DFT-r2SCAN predicts that Bi1 Ni8 Sc3 (P3m1) has a formation energy of -0.34 eV/atom. r²SCAN+rVV10 gives Co1 Te4 V1 (Pmn21) a formation energy of -0.30 eV/atom. DFT-r2SCAN gives Al2 Mo5 V1 (P-4m2) a formation energy of -0.27 eV/atom. r²SCAN+U gives Ca1 H1 O12 P3 V2 (P21/c) a formation energy of -2.62 eV/atom. DFT-r2SCAN predicts that Sr2Pt3Ge (R-3m) has a formation energy of -0.87 eV/atom. DFT-r2SCAN gives Cu5 Pt1 Y6 (Cmmm) a formation energy of -0.41 eV/atom. DFT-r2SCAN gives KEr(SO4)2 (potassium erbium double sulfate) (P21/c) a formation energy of -2.29 eV/atom. DFT-r2SCAN predicts that In2 Sc1 Sr1 (P4/mmm) has a formation energy of -0.51 eV/atom.